Crystal	Symmetry	System	Functional	Result
orthorhombic TaVO₄	No. 65	double counting: following, bands: r2scan, kelvin: 600, wavelength: 633	r²SCAN+DMFT at 600 K with no U on the anions	R(633 nm) from DMFT 18 %; α_DMFT(λ = 633 nm) 3.4 per μm; DMFT absorption onset (α = 5 μm⁻¹) in the insulating state 2.1 eV; fraction of incident solar energy absorbed by the 200 nm insulating layer in DMFT 48 %
LuNiO3	P21/c	double counting: following, bands: r2scan, kelvin: 600, wavelength: 633	r²SCAN+DMFT at 600 K with no U on the anions	R(633 nm) from DMFT 23 %; α_DMFT(λ = 633 nm) 18.4 per μm; DMFT absorption onset (α = 5 μm⁻¹) in the insulating state 0.6 eV; fraction of incident solar energy absorbed by the 200 nm insulating layer in DMFT 94 %
orthorhombic MgVO₃	No. 63	-	r²SCAN+DMFT at 600 K with no U on the anions	R(633 nm) from DMFT 11 %
Tl2NiTiO6	P21/c	double counting: following, bands: r2scan, kelvin: 600, wavelength: 633	r²SCAN+DMFT at 600 K with no U on the anions	R(633 nm) from DMFT 26 %; α_DMFT(λ = 633 nm) 10.1 per μm; DMFT absorption onset (α = 5 μm⁻¹) in the insulating state 1.6 eV; fraction of incident solar energy absorbed by the 200 nm insulating layer in DMFT 68 %
tetragonal TiTaO₄	No. 109	double counting: following, bands: r2scan, kelvin: 600, wavelength: 633	r²SCAN+DMFT at 600 K with no U on the anions	R(633 nm) from DMFT 17 %; α_DMFT(λ = 633 nm) 5.8 per μm; DMFT absorption onset (α = 5 μm⁻¹) in the insulating state 1.9 eV; fraction of incident solar energy absorbed by the 200 nm insulating layer in DMFT 49 %
VO	C2/m	double counting: following, bands: r2scan, kelvin: 600, wavelength: 633	r²SCAN+DMFT at 600 K with no U on the anions	R(633 nm) from DMFT 23 %; α_DMFT(λ = 633 nm) 8.7 per μm; DMFT absorption onset (α = 5 μm⁻¹) in the insulating state 1.5 eV; solar-weighted absorptance of a 200 nm layer from dynamical mean-field theory 63 %
rhombohedral copper chromium diselenide	No. 160	double counting: following, bands: r2scan, kelvin: 600, wavelength: 633	r²SCAN+DMFT at 600 K with no U on the anions	R(633 nm) from DMFT 40 %; α_DMFT(λ = 633 nm) 36.5 per μm; DMFT absorption onset (α = 5 μm⁻¹) in the insulating state 1.0 eV; fraction of incident solar energy absorbed by the 200 nm insulating layer in DMFT 88 %
orthorhombic YTiO₃	No. 29	double counting: following, bands: r2scan, kelvin: 600, wavelength: 633	r²SCAN+DMFT at 600 K with no U on the anions	R(633 nm) from DMFT 27 %; α_DMFT(λ = 633 nm) 24.1 per μm; DMFT absorption onset (α = 5 μm⁻¹) in the insulating state 1.0 eV; fraction of incident solar energy absorbed by the 200 nm insulating layer in DMFT 86 %